barium strontium scandium oxide (BaSr$_2$Sc$_2$O$_6$) (I4/mmm), substitutional Bi on the Sr site (Bi$_{Sr}$), 1 in every 6 substituted | r²SCAN+D3(BJ) (remark: doubtful) | net spin magnetisation per cell: 0.125 μB | maximum local spin moment: 0.004 μB
Rb2KRhCl6 (P-3m1), Te substituting for Cl, 1 in 18 | r²SCAN+rVV10 | net spin magnetisation per cell: 1 μB | maximum local spin moment: 0.422 μB